| Compound | Symmetry | Case | Method | Remark | Result |
|---|---|---|---|---|---|
| CoSi2 | Fm-3m | free-standing 0.75 nm thick (110) film, 4 atomic layers, with 5 F atoms/nm² adsorbed in an ordered layer on the top face, 300 K, current along [001] | RPBE on rescaled r2SCAN geometries | not checked against measurements | ballistic conductance divided by width (G_b/W) 3.31 G₀/nm; ballistic conductance per unit cross-sectional area 0.337 ×10¹⁵ S/m²; per-area ballistic conductance ratio (G/A)/(G/A)_bulk 0.428; conductivity relative to bulk at the same constant relaxation time 0.148; ballistic conductance ratio G/G_clean (same crystallographic direction) 0.519 |
| tetragonal CuAl2 | I4/mcm, No. 140 | isolated 1.84 nm thick (110) slab, [001] transport at 300 K, 17-atomic-layer slab with two Al-terminated surfaces, each cleaved 1.35 Å above the underlying Al layer, top side carrying an ordered O adlayer of 4.9 × 10¹⁴ atoms/cm² | PBEsol on rescaled r2SCAN geometries | not checked against measurements | ballistic conductance divided by width (G_b/W) 14.9 G₀/nm; ballistic conductance per unit cross-sectional area 0.627 ×10¹⁵ S/m²; per-area ballistic conductance ratio (G/A)/(G/A)_bulk 0.548; conductivity relative to bulk at the same constant relaxation time 0.352; ballistic conductance ratio G/G_clean (same crystallographic direction) 0.722 |
| cubic Mo | Im-3m, No. 229 | isolated 0.22 nm thick (110) slab, 1-atomic-layer slab, [1-1-1] transport direction, 300 K | r²SCAN | not checked against measurements; the relaxation wasn't fully converged; magnetic here, unlike the bulk, perhaps spuriously; functionals differ widely on its moments | ballistic conductance divided by width (G_b/W) 8.93 G₀/nm; ballistic conductance per unit cross-sectional area 3.10 ×10¹⁵ S/m²; per-area ballistic conductance ratio (G/A)/(G/A)_bulk 2.58; conductivity relative to bulk at the same constant relaxation time 2.22; relative contribution of the majority spin channel to the total ballistic conductance 52 % |
| RuAl | Pm-3m | free-standing 1.12 nm thick (111) film, 13 atomic layers, both faces Al-terminated, with 6.5 H atoms/nm² adsorbed in an ordered layer on the top face, 300 K, current along [10-1] | RPBE on rescaled r2SCAN geometries | not checked against measurements | ballistic conductance divided by width (G_b/W) 11.3 G₀/nm; ballistic conductance per unit cross-sectional area 0.770 ×10¹⁵ S/m²; per-area ballistic conductance ratio (G/A)/(G/A)_bulk 0.580; conductivity relative to bulk at the same constant relaxation time 0.327; ballistic conductance ratio G/G_clean (same crystallographic direction) 1.06 |